Simulation summary

Calculations on AuRh2S4 (P2/m) with r2SCAN+rVV10 (remark: the magnetic order is undecided) yield a max. atomic moment of 0.15 Bohr magnetons, a saturation magnetization of 0.00 T, a magnitude of the spin polarization at the Fermi level of 0.00 % and an energy gain of the FM state over the most stable alternative spin configuration of -1 meV per magnetic atom.
With DFT (r2SCAN), we obtain for Ru3BeO (P3m1) (spin-paired calculation) a formation enthalpy of -1.13 eV/atom.
Calculations on Mg2ZrO4 (C2/m) with an optimally tuned hybrid (PBE-based) yield a tuned short-range exact-exchange admixture of 32.2 % and a spread of the Wannier function used for tuning of 0.98 Å².
Calculations on a (0 0 1)-oriented Cd10P2O4S9F4 surface (P1) with band alignment in G0W0 (on r2SCAN's bands) yield a G0W0 ionization potential of the most stable surface of 7.72 eV and an EA (G0W0) of 5.01 eV.
With r2SCAN+rVV10, we obtain for Th2HgTe (I4/mmm) a ρ_calc of 11.79 g cm⁻³, a cohesive energy of the solid of 4.62 eV/atom and a D(EF) of 0.848 per eV per atom.
Calculations on copper metasilicate (P4/mbm) with r2SCAN+U+rVV10 yield a total magnetic moment per atom of 0.00 Bohr magnetons per atom.
Calculations on Ba2AgO3 (Pbcm) with DFT (r2SCAN) yield a total magnetic moment per atom of 0.00 Bohr magnetons per atom.
With DFT (r2SCAN), we obtain for Nd2Si3O9 (P6_3/mcm) a formation enthalpy of -3.31 eV/atom.
Calculations on the (100) surface of MgBeGa (Pnma) with DFT (r2SCAN) yield an E_surf of 1.03 J/m2.
Calculations on a (0 2 3)-oriented Sc2ZrO4 surface (Cmcm) with DFT (r2SCAN) yield an E_surf of 1.18 J/m2.
With DFT (r2SCAN), we obtain for Na3CdOF3 (P4/mmm) a volume per atom of 12.4 Å³/atom.
Calculations on Ba2YO3F (P4/nmm) with hybrid DFT (HSE06) yield a calculated VBM–CBM gap of 4.94 eV.
With r2SCAN+D4, we obtain for V2W3O14 (R-3m) a total magnetic moment per atom of 0.00 Bohr magnetons per atom.
Calculations on a (0 1 0)-oriented CuInZrSe3 surface (Cmcm) with r2SCAN+rVV10 yield an ionization potential of 4.51 eV.
With DFT (r2SCAN), we obtain for Ti4Sn2N3 (P-3m1) a volume per atom of 14.0 Å³/atom.
Calculations on TaNiB (Pnma) with DFT (r2SCAN) yield a modulus of rigidity of 186 GPa and a modulus of elasticity in tension of 461 GPa.